First-principles data

1. Yb3H8 [P-31m]: r²SCAN DOS at EF with SOC 1.06 per eV per atom